r2SCAN+rVV10 run on orthorhombic SBr4 (space group Ama2, no. 40) finished: d_NN(S–Br) = 2.24 Å, first-neighbor distance r(Br–Br) = 2.82 Å
r2SCAN run on monoclinic Ag2RbF7 (space group C2/c, no. 15) finished: d_NN(Ag–F) = 1.90 Å, d_NN(Rb–F) = 2.87 Å
r2SCAN run on tetragonal Zr5SbAs2 (space group I4/mcm, no. 140) finished: d_NN(Zr–As) = 2.74 Å, d_NN(Zr–Sb) = 3.01 Å
r2SCAN run on hexagonal In3Pd2CoMg3 (space group P-62m, no. 189) finished: d_NN(Co–In) = 2.65 Å, d_NN(Pd–In) = 2.79 Å, d_NN(Mg–Pd) = 2.86 Å
r2SCAN run on MgTe6O13 (space group R-3) finished: d_NN(Te–O) = 1.86 Å, d_NN(Mg–O) = 2.07 Å
r2SCAN run on BaPtGa3 (space group Cmcm) finished: d_NN(Pt–Ga) = 2.57 Å, d_NN(Ba–Ga) = 3.35 Å
r2SCAN+rVV10 run on orthorhombic BiSn (space group Imm2, no. 44) finished: d_NN(Sn–Bi) = 3.17 Å
r2SCAN+rVV10 run on rhombohedral PtRh3Ba8 (space group R-3m, no. 166) finished: d_NN(Ba–Rh) = 3.03 Å, d_NN(Ba–Pt) = 3.10 Å
r2SCAN run on orthorhombic MoLa2N3 (space group Immm, no. 71) finished: d_NN(Mo–N) = 2.01 Å, d_NN(La–N) = 2.59 Å
r2SCAN+rVV10 run on tetragonal BiYb2K2Sb (space group P4mm, no. 99) finished: d_NN(Yb–Sb) = 3.13 Å, d_NN(Yb–Bi) = 3.18 Å, d_NN(K–Bi) = 3.56 Å, d_NN(K–Sb) = 3.57 Å
r2SCAN run on SrMnRhP2 (space group I-4m2) finished: d_NN(Mn–P) = 2.35 Å, d_NN(Rh–P) = 2.35 Å, d_NN(Sr–P) = 3.26 Å
r2SCAN run on hexagonal TmK3Si2O7 (space group P63/mcm, no. 193) finished: d_NN(Si–O) = 1.62 Å, d_NN(Tm–O) = 2.20 Å, d_NN(K–O) = 2.73 Å